cubic Au4InPd7 (P-43m) / rSCAN / density of states within about 0.4 eV of the Fermi energy 1.095 states/eV per atom
orthorhombic Ba4SSe3 (Cmmm), -2.4% equibiaxial strain in (100) / DFT (r2SCAN) / static k value 12
ScRh2Ni (P4/mmm) / hybrid DFT (HSE06) / volume 14 Å³/atom
rhombohedral BaAl2B2O7 (R32) / SevenNet-0+D3(BJ) (machine-learned potential) / volume 15 Å³/atom
Rb5CuO2Te (P4/mmm) / mBEEF (remark: doubtful) / hole conductivity effective mass (directional harmonic mean) 3.187 m₀
Mg2LiCuV2O8 (Amm2) / DFT-PBEsol / heat of formation -2.3 eV per atom
NiPtCu8 (P4/m) / DFT (r2SCAN) / heat of formation 0.0 eV per atom
AsP3 (P1) / HSE06+D3(BJ) / theoretical E_gap 0.0 eV
tetragonal CoNiAg (I4mm) / BEEF-vdW / net spin moment 0.8 μB/atom
tetragonal GeSi2 (I41/amd), -1% uniaxial strain parallel to [100] / GFN1-xTB (tight binding) / strain energy 0.810 meV per atom / σ_uniaxial (tensile > 0) -1.132 GPa
monoclinic CsNaGe2H6 (Pm) / hybrid DFT (HSE06) / theoretical E_gap 3.1 eV
monoclinic Al6TeSe5 (C2/m) / DFT (LDA) / heat of formation -0.4 eV per atom
tetragonal TaCu2Al (P4/mmm) / DFT (r2SCAN) (remark: doubtful) / density of states within about 0.2 eV of the Fermi energy 0.432 states/eV per atom / mean Fermi speed 6.535 10⁵ m/s
rhombohedral Pd5Ge (R32) / DFT-PBEsol (remark: doubtful: the cell is unstable against strain in DFT) / C11 229.5 GPa / C12 223.3 GPa / C13 142.0 GPa / C33 292.0 GPa / C44 8.11 GPa
monoclinic PbSn4S5 (C2/m), lattice fixed to that of PbSn4Se5 / optB86b-vdW (remark: doubtful: the gap is so narrow that the bands may be crossed or inverted) / theoretical E_gap 0.0 eV
tetragonal In2GeTe (I-42d) / PET-MAD-S 1.6 (machine-learned potential) / heat of formation -0.2 eV per atom
tetragonal W2Mo2Si7Ge (I4mm), at 4.5 gigapascals / DFT (r2SCAN) (remark: without LO-TO splitting) / highest optical phonon frequency at Γ 448 cm-1
tetragonal ZrVBi (I4/mmm), lattice fixed to that of ZrVSb / r2SCAN+D3(BJ)-ATM / density of states within about 0.2 eV of the Fermi energy 0.561 states/eV per atom
rhombohedral Ba3Sc4O9 (R-3m) / SevenNet-0 (machine-learned potential) / C44 40.75 GPa / ν_H 0.281 / longitudinal sound velocity v_l (polycrystalline) 6.237 km s⁻¹ / polycrystalline shear wave velocity 3.442 km s⁻¹ / Debye temperature derived from elastic moduli 464.7 K
tetragonal Sr3Sc2O5Te (P4/mmm) / DFT-PBEsol / Hill-averaged shear modulus G_H 47.41 GPa / Young's modulus (Voigt–Reuss–Hill average) 120.7 GPa / C11 173.6 GPa / C12 98.25 GPa / C13 46.54 GPa
Ta6VCr2Co3 (Immm) / SevenNet-l3i5 (machine-learned potential) / lowest zone-centre optic mode frequency (negative when imaginary) 52.97 cm-1
Bi4Te4SeS (P2/m) / HISS / theoretical E_gap 0.9 eV
monoclinic Al8P3As4Sb (Pm) / GW (G₀W₀@r2SCAN) / theoretical minimum direct band gap 1.687 eV
tetragonal YZrIr2Al (I-4m2) / BEEF-vdW / heat of formation -0.8 eV per atom
Mg3AlGaS6 (R3m) / DFT (r2SCAN) / lowest zone-centre optic mode frequency (negative when imaginary) 39.60 cm-1
cubic ZnPd2Cu (Fm-3m), +1.6% equibiaxial strain in (110), other strain components zero / CHGNet 0.3.0 (machine-learned potential) (remark: without LO-TO splitting) / highest optical phonon frequency at Γ 149 cm-1
monoclinic MoSSe (Cm), +0.75% equibiaxial strain in (100) / CHGNet 0.3.0+D3(BJ) (machine-learned potential) / strain energy 1.709 meV per atom / average of the two in-plane principal stresses (tension taken as positive) 1.843 GPa
wolframite indium tantalate, +0.5% uniaxial strain parallel to [010] / DFT (r2SCAN) / distance from tantalum to the furthest atom in its first coordination sphere 2.130 Å / strain averaged over the two transverse directions -0.159 %
tetragonal Sr2Ir2InSi (P4mm) / DFT (r2SCAN) / volume 24 Å³/atom
tetragonal Mn3Ga, uniaxial [001] strain of +2%, laterally clamped / PET-OMat-S (machine-learned potential) / lowest zone-centre optic mode frequency (negative when imaginary) 179.6 cm-1
Zr2RuIn (P4/mmm), at 4 GPa / hybrid DFT (HSE06) / volume 19 Å³/atom
tetragonal TiNbIr6 (P4/mmm) / r2SCAN+SOC / theoretical E_gap 0.0 eV